DFT results

At the HSE06 level, cubic Sr₂AlSbO₆ in Fm3̄m, No. 225 shows a theoretical bandgap of 4.23 eV.
At the r2SCAN level, cubic Mg₃ZnN in Pm3̄m, No. 221 shows a shear modulus of 56 GPa and a Young's modulus of 135 GPa.
According to r²SCAN+rVV10, hexagonal Sc₂SbTe in P6₃/mmc, No. 194 has a magnetic moment of 0.00 μB/atom.
At the r²SCAN+D4 level, tetragonal Ta₂Se in P4/nmm, No. 129 shows an exfoliation energy per unit area of 25.4 meV Å⁻² and an exfoliation energy excluding the vdW contribution of 9.19 meV Å⁻².
At the r2SCAN level, a (011̄8) slab of rhombohedral Ti₄C₃N in R3̄m, No. 166 shows a surface formation energy of 1.66 J/m².
At the r²SCAN+U level, pseudobrookite CoTi₂O₅ shows a theoretical minimum direct band gap of 2.39 eV.
According to r2SCAN, an oxygen interstitial in orthorhombic HfNbC in Pmn2₁, No. 31 has a single-atom oxygen binding energy in the host of 4.40 eV, an effective volume of one added oxygen atom of -1.3 Å3 and a change in total cell magnetisation on addition of one oxygen atom of 0.00 μ_B.
At the r²SCAN+rVV10 level, luzonite-type Ga₀.₇₅Al₀.₂₅As shows a compression modulus of 76 GPa.